DFT results

hybrid DFT (HSE06) predicts that WMoO6 in P-43m has a computed minimum direct energy gap of 2.64 eV, a mass density of 5.61 g/cm^3 and an energy relative to competing phases of 12 meV/atom.